crystal; symmetry; case; functional; remark; result
β-trisilicon tetranitride; -; Ge on the Si site complexed with a missing N atom, charge -2, spin 1/2, on the N site with 3 Si at a mean 1.74 Å, about Cs symmetry, nucleus: N with 3 Si at 1.71 to 1.75 Å, 4.63 Å from the atom with the most spin, mean of 2 alike; PBEsol on HSE06 geometries; -; "isotropic hyperfine parameter A_iso of ¹⁴N 2.72 MHz; dipolar hyperfine coupling T of ¹⁴N (A∥ = A_iso + 2T) 0.20 MHz; ¹⁴N nuclear quadrupole coupling constant -1.98 MHz; Voronoi atomic spin population ρ 0.006 electrons"
wurtzite gallium(III) nitride; #186; Al on the Ga site complexed with a missing Ga atom, charge -2, spin 1/2, about C1 symmetry, nucleus: N with 4 Ga at 1.95 to 1.97 Å, 2.97 Å from the atom with the most spin; HSE06 hybrid DFT; -; "isotropic hyperfine parameter A_iso of ¹⁴N 5.03 MHz; dipolar hyperfine coupling T of ¹⁴N (A∥ = A_iso + 2T) 1.96 MHz; ¹⁴N nuclear quadrupole coupling constant -0.08 MHz; Voronoi atomic spin population ρ 0.034 electrons; s-projected spin magnetization within the atom's PAW sphere 0.002 electrons; p contribution to the site's PAW-sphere spin magnetisation 0.025 electrons"
wurtzite aluminium nitride; -; C on the Al site, charge 0, spin 1/2, about Cs symmetry, nucleus: N with 1 C at 1.48 Å and 3 Al at 1.94 to 2.03 Å, 1.48 Å from the atom with the most spin; r2SCAN on HSE06 geometries; in a test radical the isotropic part was over 25% off the all-electron value; "isotropic hyperfine parameter A_iso of ¹⁴N -0.43 MHz; dipolar hyperfine coupling T of ¹⁴N (A∥ = A_iso + 2T) 1.81 MHz"